formula	space group	case	theory	remark	result
zinc sulphide	F-43m	Shockley partial of 90° character, Burgers vector 1/6⟨112⟩, line along ⟨110⟩, glide plane (111), core structure: glide set, unreconstructed, dipole array with cores 18 Å apart	DFT-r2SCAN	not checked against measurements	core energy (core radius b, mean of the S and Zn cores) 0.335 eV/Å; line energy (core, elastic and stacking fault parts, mean of the S and Zn cores) 0.595 eV/Å; prelogarithmic elastic factor 0.125 eV/Å; excess volume per unit length (mean of the S and Zn cores) 1.5 Å³/Å
Mo_W-V_S defect pair in a free-standing 2H-WS2 monolayer	-	-	dielectric-dependent range-separated hybrid r2SCAN	-	most stable charge with Fermi level in mid gap 0.00 e; highest stable charge 0.00 e; lowest stable charge -1 e
an isolated pair of neutral Y and La atoms	-	lowest electronic state found, classical scattering by the repulsive part of the potential, by centre-of-mass energy	scalar-relativistic PBE0	not checked against measurements	momentum-transfer cross section (at 100 eV) 5.68 Å²; momentum-transfer cross section (at 300 eV) 3.56 Å²; momentum-transfer cross section (at 1000 eV) 1.91 Å²; momentum-transfer cross section (at 3000 eV) 1.02 Å²
AlN(10-10), with one NH2 on each top Al and one H on each top N	-	band of the N-H stretch of hydrogen-bonded NH bonded to three Al (one mode per cell) at the reacting site after the step N-H* + HfCl4 → N-HfCl3* + HCl, 0.9 nm² cell	HSE06-D3(BJ)	the product may have lower forms	harmonic wavenumber 3201 cm-1
tetragonal (P42/nmc) HfO2 with In on 6.25% of the cation sites and compensating vacancies on 1.56% of the O sites	-	clamped to the polar phase's (001) plane at 0% biaxial strain, in its own lowest orientation, one quasi-random Hf30In2O63 cell	DFT-PBEsol	the same calculation in r2SCAN+rVV10 missed its lab check; the tetragonal cell is distorted, and is tetragonal only on average	mean static permittivity (at fixed strain) 30.6; static permittivity normal to the film (at fixed strain, with its fourfold axis in the film's plane) 36.0; lowest principal static permittivity (at fixed strain) 19.9; middle principal static permittivity (at fixed strain) 35.5; highest principal static permittivity (at fixed strain) 36.5
zinc-blende BP	F-43m	Mg on B's site, charge -1, no free-carrier scattering, 1e20 defects/cm³	r2SCAN + T-matrix and Boltzmann transport	this method missed its lab check on dopants that give free carriers	reduction of the lattice thermal conductivity at 300 K 65 %; added thermal resistivity at 300 K 3.9 m K/kW
isolated Ag⁰–Os⁰ atom pair	-	most stable electronic state found within the spin-unrestricted approach	scalar-relativistic MP2	unlike r2SCAN's	net number of unpaired spins (1.8 Å apart) 5
W	Im-3m	H trapped at a vacancy, H next to 5 W	DFT-r2SCAN	-	binding energy of interstitial H to the vacancy (positive if they attract, without zero-point energy) 1.28 eV
4H-silicon carbide	-	substitutional beryllium impurity at the carbon site (Be_C), at a cubic (k) C lattice site, total spin moment 1 μB in the +3 charge state and 0 μB in the +2 charge state	DD-r2SCAN + one-dimensional multiphonon theory with HSE06 coupling	it has rearranged away from the named sites; a lower electronic state was found; the repulsion is overstated; such values missed their lab check badly, and real capture can be far faster	direct multiphonon capture cross-section at 300 K (hole capture at charge +2) 9.8e-20 cm²
one HCl molecule on free-standing monolayer h-BN with a triangular nine-atom hole (six B and three N) whose 9 rim atoms each carry one H	-	-	rev-vdW-DF2 on r2SCAN+rVV10 geometries	r2SCAN+rVV10 missed its lab check on the few such cases measured; Cl comes free of the sheet; one such state, which may not be the lowest	energy relative to the free gas (dissociated) -0.49 eV
β-Si3N4(0001) with 6.0 Si-H/nm² and 6.0 NH/nm²	-	reaction N-H* + SiMe3(NMe2) → N-SiMe3* + HNMe2 (SiMe3(NMe2) = (dimethylamino)trimethylsilane), in-plane cell area 1.50 nm², pressure of the gas 10 Pa	transition-state theory on ωB97M-V//r2SCAN+rVV10	r2SCAN+rVV10 missed its lab check on sticking probabilities	log10 of the net rate per site in s⁻¹, ignoring competing reactions (150 °C) -23.1; log10 of the net rate per site in s⁻¹, ignoring competing reactions (250 °C) -19.7; log10 of the net rate per site in s⁻¹, ignoring competing reactions (350 °C) -17.3; log10 of the net rate per site in s⁻¹, ignoring competing reactions (450 °C) -15.5
sapphire (aluminum oxide)	-	iridium interstitial defect (Ir_i), net magnetization 0 μB (q = -1), 1 μB (q = -2)	DD-r2SCAN	the same atoms are lower as another defect; one vibration describes it poorly; from an extrapolated curve; such values missed their lab check	Huang Rhys factor (charge -2, from the geometry of charge -1) 81
Sn-substituted 4H-SiC (P63mc, dopant concentration 7.6×10²⁰ cm⁻³, 1.56% of Si positions)	-	charge-neutral periodic doping, hexagonal site bonded to 4 carbon atoms, cell fixed to the undoped r2SCAN lattice, dopant site symmetry 3m, no spin-orbit interaction	TASK on r2SCAN geometries	not checked against measurements; another form is close in energy, and other methods may prefer it	shift of the valence band edge on doping (aligned at the host's cores) 0.010 eV; spectral weight kept by the valence band edge 96 %; share of the valence band edge on Sn 1.5 %; shift of the conduction band edge on doping (aligned at the host's cores) 0.007 eV; spectral weight kept by the conduction band edge 97 %; share of the conduction band edge on Sn 1.6 %
F occupying the oxygen site in amorphous 3:2:1 In-Ga-Zn oxide	-	host O site with Ga/Zn/In/In neighbours originally at 1.88/1.98/2.36/2.58 Å, E_F at CB minimum, w.r.t. ½F2 and ½O2	DD-PBE0	a learned potential made the glass; not checked against measurements; one site in one model; includes a lasting rearrangement of the glass	formation energy (charge -1) 0.02 eV
cleavage of the Si–O bond in the Sn silicate model cluster Si(OH)3-OSn(OH)3 by aqueous H3PO4	-	with 3 extra explicit water molecules and 1 M etchant, via an associative route	PBE0-D3(BJ)/SMD//B3LYP-D4	this method missed its lab check; includes the metal's uptake of water; the metal may hold too few waters; forms with a further bridge, which can be much lower, were left out	Gibbs energy of the reactant complex relative to the separated reactants (25 °C) -35.2 kJ/mol; Gibbs energy of the first transition state relative to the separated reactants (Si-O forms, 25 °C) 5.3 kJ/mol; Gibbs energy of the first intermediate relative to the separated reactants (adduct, 25 °C) -1.3 kJ/mol; Gibbs energy of the second transition state relative to the separated reactants (H transfer, 25 °C) 4.7 kJ/mol; Gibbs energy of the second intermediate relative to the separated reactants (adduct, 25 °C) 4.6 kJ/mol; Gibbs energy of the third intermediate relative to the separated reactants (adduct, 25 °C) 14.7 kJ/mol
Cu_Al at the Σ5 (310)[001] STGB of CsCl-type RuAl	-	A = 0.84 nm² per solute	DFT-PBEsol	not checked against measurements	Rice-Wang change in the work of separation per solute atom (negative if embrittling) (solute at its most stable site on either fracture surface) 0.28 eV
amorphous oxide with a metal composition of In:Ga:Zn = 10:1:1	-	O atom (bonded to 2 In and 1 Ga; 3.92 Å from the defect) at an O vacancy (charge +2; the missing O was bonded to 4 In; nearest metals In at 2.2 Å, In at 2.5 Å, In at 2.6 Å, In at 2.6 Å and In at 3.7 Å)	DFT-r2SCAN	not checked against measurements; a learned potential made the glass; without the cell's charged background, about 0.2 eV higher per unit of positive charge; with the core hole its sign may differ	initial-state O 1s binding-energy shift (relative to its element's mean in the defect-free film) 0.07 eV; initial-state O 1s binding-energy shift (relative to the same atom without the defect) 0.24 eV
O-site N in amorphous In-Zn mixed oxide ([In]:[Zn] = 1:3)	-	where the host O atom was bonded to In at 2.08, 2.11 and 2.35 Å and to Zn at 2.15 Å	DD-PBE0	a learned potential made the glass; not checked against measurements, and a related check on crystals missed; a single hole may be bound too weakly; one site in one model	transition level below conduction band (+1/0) -0.14 eV; transition level below conduction band (0/-1) 0.61 eV; transition level above valence band (+1/0) 2.99 eV; transition level above valence band (0/-1) 2.23 eV
isolated Cs⁰–Pb⁰ atom pair	-	energetically most favorable electronic state identified	scalar-relativistic r2SCAN	-	highest occupied orbital energy (0.9 Å apart) -2.72 eV; highest occupied orbital energy (1 Å apart) -2.45 eV; highest occupied orbital energy (1.1 Å apart) -2.74 eV; highest occupied orbital energy (1.2 Å apart) -2.93 eV; highest occupied orbital energy (1.3 Å apart) -3.02 eV; highest occupied orbital energy (1.4 Å apart) -3.05 eV
gaseous SiCl2Br⁻	-	singlet, anion of: bromodichlorosilyl radical	ωB97X-D3(BJ)	-	zero-point energy 0.101 eV
non-crystalline InGaZnO4	-	O atom (bonded to 2 In and 1 Ga; 2.73 Å from the defect) at interstitial H (charge -1; as H on metal; nearest metals In at 1.8 Å, Zn at 2.0 Å, In at 2.2 Å, In at 2.7 Å and Zn at 2.8 Å)	LAK on r2SCAN geometries	such values missed their lab check; a learned potential made the glass; usually not the lowest form at this charge	quadrupole coupling C_Q of ¹⁷O 4.95 MHz
amorphous SiO2 with 4.1 OH per nm²	-	Mo(CO)6 adsorbed on a full inhibitor layer of butanoic acid (bound by nPrCOOH + OH* → C4H7O2* + H2O; 3.4 per nm²), 1.45 nm² cell	rev-vdW-DF2//r2SCAN+rVV10	not checked against measurements; one patch of a glass that a learned potential made; the slab has a lower form	molecular adsorption energy (negative if bound) -0.46 eV
isolated Mo adatom on Mo(110) with in-surface Mg at a concentration of 1/4 ML	-	-	r2SCAN+rVV10	the added element's arrangement is assumed	energy change on exchange with a surface atom -1.790 eV
amorphous In-Zn oxide (In:Zn = 1:2)	-	In atom (neighbours O at 2.03, 2.12, 2.18 and 2.24 Å; H at 1.86 Å; nearest metal Zn at 2.83 Å; 1.86 Å from the defect) at an O vacancy holding one H (charge +1; as H on metal; the missing O was bonded to 4 In; nearest metals In at 1.9 Å, In at 2.2 Å, In at 2.5 Å, Zn at 2.9 Å and In at 2.9 Å)	DFT-r2SCAN	not checked against measurements; a learned potential made the glass; without the cell's charged background, about 0.2 eV higher per unit of positive charge; with the core hole its sign may differ	initial-state In 1s binding-energy shift (relative to its element's mean in the defect-free film) 0.35 eV; initial-state In 1s binding-energy shift (relative to the same atom without the defect) 0.21 eV